DFT results

Crystal  System  Method  Remark  Mo 3d chemical shift due to final-state effects, relative to the same atom in the defect-free system [eV]
amorphous SiO<sub>2</sub> on single-layer MoS<sub>2</sub>  Mo atom (bonded to 5 S at 2.36 to 2.37 Å; 2.4 Å from the defect's centre; 2.9 Å into the monolayer MoS2 from the other interface) at an S vacancy (charge +1; spin moment 1 μB; 1.5 Å into the monolayer MoS2 from the interface) in a stack  PBEsol ΔSCF on HSE06+D3(BJ) geometries  atoms' shifts narrowly missed their lab check; one small model of the interface; includes a wider rearrangement of the stack; atoms move off their sites; includes a move of the unpaired electrons, which photoemission may not show  -0.19